Calculated properties

Within r²SCAN molecular dynamics, the recoil ejection of H from the surface of (111)-oriented copper with 9.1 × 10¹⁴ hydrogen atoms/cm² added to its bare surface (kick along the outward normal to the H atom, which has 3 H-Cu bonds to the surface and is outermost, 0.66 nm² cell at 0 K, one trajectory after a recoil of 2.72 eV) is found to have an attractive force drawing H back to the surface after 2.44 fs of 1.74 eV/Å, an attractive force drawing H back to the surface after 5.41 fs of 1.93 eV/Å, an attractive force drawing H back to the surface after 9.9 fs of 0.77 eV/Å and an attractive force drawing H back to the surface after 15.67 fs of 0.32 eV/Å.